F_O in low-density a-InGaZnO4 (5.53 g/cm³), at an O site originally bonded to Ga at 1.90 Å, In at 2.25 Å, In at 2.25 Å, In at 2.32 Å | HISS (remark: a learned potential made the glass; not checked against measurements; one site in one model) | Fermi level, counted upwards from the conduction band minimum, at which the ion takes two electrons and parts into a neutral O vacancy and a distant ion (charge +1) -0.78 eV